Calculated properties

rev-vdW-DF2 predicts that HfTi2C3 [P3m1, No. 156] (remark: doubtful) has a hole mass (harmonic mean over directions) of 0.905 m_e.

rVV10 gives PtSSe [C2/m, No. 12] (+2.4% biaxial strain in the (100) plane, other dimensions held) an energy relative to the unstrained cell of 14.16 meV/atom and a mean in-plane stress, positive in tension of 4.097 GPa.

PET-OMat-S+D3(BJ) (machine-learned potential) predicts that chlorogermane (GeH3Cl) [Cmc2_1, No. 36] (at 6 GPa) has a lowest optical phonon at the zone centre (negative if imaginary) of 75.64 cm⁻¹.

hybrid DFT (HSE06) gives FeCuB2 [Imm2, No. 44] (remark: doubtful: a missing or small moment may come from starting with too little spin, or none) a density of states within about 0.2 eV of the Fermi level of 0.309 states/eV per atom and a mean Fermi velocity of 5.094 10⁵ m/s.